C at the asymmetric 61.9° grain boundary (1 -5 5)/(-7 -1 1) (Σ17) in bcc Mo, lowest-energy decoration found, 2.82 solute atoms per nm² by PBEsol (remark: not checked against measurements) => average segregation energy per solute atom (reference: most stable site in bulk Mo, negative if bound) -2.32 eV